First-principles data

compound, space group, case, theory, remark, average nearest-neighbor distance ⟨d_NN⟩ [Å], slab thickness between the outermost nuclei [Å], minimum interatomic distance [Å]
Ga5P4As, Cm, "(010) surface, 7.9 Å film", GGA-PBE, -, 2.370, 6.572, 2.346
rhombohedral ZnSiSe₃(112̄0) surface, "R3c, no. 161", 6.5 Å film, GGA-PBE, "doubtful: the cells may differ in a second way, such as a distortion that only some of them made, so their differences needn't come from the stated change", 2.341, 5.888, 2.241
NiWO4, P2/c, "(001) surface, 4.9 Å film", GGA-PBEsol, -, 1.824, 4.215, 1.776
triclinic Fe₂SbAsS₂(001) surface, "P1̄, no. 2", 10.8 Å film, GGA-PBEsol, doubtful, 2.227, 9.358, 2.089